Simulation summary

When HCOOH* → COOH* + H* on Mo(110) already carrying 4.5 × 10¹⁴ N(CH3)2/cm² (supercell area of 1.12 nm²) is calculated with harmonic transition-state theory on RPBE//rev-vdW-DF2 (remark: the layer rearranges into a higher form than its reference, and a lower one may exist), the base-10 logarithm of the per-site reverse rate constant in s⁻¹ at 300 °C and unit coverages is 5.2.

We ran harmonic transition-state theory on rev-vdW-DF2 on the reaction Ir(C2H4)2(Cp)* + O* → Ir(cyclo[CCHCHCHCH])(C2H4)2* + OH* on Ir(111) (remark: this method missed its lab check on barriers; an adsorbate's ring lies on the surface, and has nearly left its metal; a lower path, on which other bonds change too, may exist) and found that its base-10 logarithm of the per-site reverse rate constant in s⁻¹ at 300 °C and unit coverages is -13.2.

When Ru(CH3C(CH)C(CH2)CH3)(CO)3(ads) → Ru(CO)3(ads) + CH3C(CH)C(CH2)CH3(ads) on Ru(0001) is calculated with harmonic transition-state theory on RPBE//rev-vdW-DF2 (remark: a ligand is bound by another atom than usual), the base-10 logarithm of the per-site reverse rate constant in s⁻¹ at 300 °C and unit coverages is 9.1.

When the elementary step HCOOH* → COOH* + H* on Rh(111) precovered with 1.9 cyclopentadienyl groups per nm² (supercell area of 1.57 nm²) is calculated with harmonic transition-state theory on rev-vdW-DF2 (remark: this method missed its lab check on clean surfaces' barriers), the base-10 logarithm of the per-site reverse rate constant in s⁻¹ at 300 °C and unit coverages is 2.7.

When the fragmentation of adsorbed AlH(CH3)2Cl into AlH(CH3)Cl and CH3 adspecies on Al-terminated NiAl(100) is calculated with harmonic transition-state theory on optB88-vdW//rev-vdW-DF2 (remark: the same calculation in rev-vdW-DF2 missed its lab check on barriers; the path may not begin at the reactant's pose; no saddle, as the path falls straight to the products), the base-10 logarithm of the per-site reverse rate constant in s⁻¹ at 300 °C and unit coverages is 7.0.